orthorhombic InS in Pnnm, Pd substituting for S, 1 in 16
functional: SCAN+rVV10
remark: doubtful: it includes the strain energy of another functional's geometry
substitution energy: 1.94 eV

Cd2GeAs4 in Pnma, Au replacing Cd (AuCd), 1 out of 8
functional: HSE06
calculated widest gap near the Fermi level: 0.353 eV
calculated gap between filled and empty levels: 0.000 eV